Simulation summary

Formula & Symmetry & Theory & Volume per atom [Å^3/atom] \\
\hline
orthorhombic GaAuBa2 & Amm2 & DFT (r2SCAN) & 34.4 \\